Computed values

With r2SCAN+rVV10, we obtain for ThHgSn4 (P4/mmm) an atomic volume of 26.4 Å3/atom.

With r2SCAN+rVV10, we obtain for the (100) facet of NaY2Ru (Fm-3m) a work function φ of 2.85 eV.

With PBEsol, we obtain for In2O3: In2O3 with 4 O added, in charge state −2, structure 9fc559 a relative energy (starting structure = 0) of 0.36 eV.

Calculations on 10^20.37 cm⁻³ Ga-doped Si after growth at 1200 °C in 10^0 bar of hydrogen followed by an anneal at 600 °C with HSE (25% exact exchange in Si, 33% in Ge) defect energies with mass action (remark: in holes, at the solubility limit) yield a log10 doping limit (cm⁻³) of 20.06.

Calculations on Ac3Al3Si3O12N2 (C2) with DFT-r2SCAN yield a net magnetization of 0.00 Bohr magnetons per atom.

Calculations on NaBaHO (P4/mmm) with DFT-r2SCAN yield a net magnetization of 0.00 Bohr magnetons per atom.

Calculations on Y2AcPd (Pnma) with DFT-r2SCAN yield a net magnetization of 0.20 Bohr magnetons per atom.

With effective-mass theory with HSE06 parameters and dopant level, we obtain for carbon-doped GaP with a dopant concentration of 4×10¹³ cm⁻³ under an applied strain of +0.5% (remark: the next with an even envelope) an energy separation to the next level of 28.9 meV.

With DFT-r2SCAN, we obtain for BiMgVO5 (P21/c) a ΔEf of -2.36 eV per atom.

Calculations on SiO2: α-quartz with 1 N and 2 Si added, and 1 O removed, in charge state −1, structure 374027 with PBEsol yield a relative energy (starting structure = 0) of -4.75 eV.

With r2SCAN+rVV10, we obtain for LaIr (Cmcm) an atomic volume of 23.6 Å3/atom.

Calculations on vacancy-ordered double perovskite Rb2TiI6 with r2SCAN+rVV10 yield a ΔEf of -1.26 eV per atom.

Calculations on CsKGeO3 (C2/m) with DFT-HSE06 yield a theoretical direct band gap of 5.15 eV.

Calculations on OsPt3B (P-3m1) with DFT-r2SCAN yield a ΔEf of -0.09 eV per atom.

Calculations on Si: silicon with 1 As and 2 C added, and 2 Si removed, structure 12ee4a with PBEsol yield a relative energy (starting structure = 0) of 0.13 eV.

With r2SCAN+U, we obtain for a neutral oxygen-site vacancy in O1-CoO2 a vacancy-induced change in total magnetic moment of 0.00 μ_B.